* trigonal MnO6Tc2 (P-31m): r2SCAN average volume per atom 9.8 Å3/atom
* tetragonal BeLi2O2 (P42/nmc): r2SCAN average volume per atom 7.4 Å3/atom
* monoclinic HgNiSe2 (C2/m): r2SCAN+rVV10 average volume per atom 21.1 Å3/atom
* orthorhombic GeMgSr (Pnma): r2SCAN average volume per atom 25.8 Å3/atom
* hexagonal CoCuMgNiSe4 (P-6m2): r2SCAN+rVV10 average volume per atom 17.8 Å3/atom
* Hf5Co8Rh2In5 (I4/m): r2SCAN average volume per atom 15.6 Å3/atom
* monoclinic N4WZr2 (C2/m): r2SCAN average volume per atom 12.4 Å3/atom
* triclinic AlCu4In3Se8 (P1): r2SCAN average volume per atom 23.8 Å3/atom
* YAlAs2 (I41/amd): r2SCAN+rVV10 average volume per atom 21.8 Å3/atom
* hexagonal SnSr3 (P63/m): r2SCAN average volume per atom 40.0 Å3/atom
* tetragonal Li2MgO2 (I-42d): r2SCAN average volume per atom 10.3 Å3/atom
* HfTiCr3As5 (R3m): r2SCAN average volume per atom 17.5 Å3/atom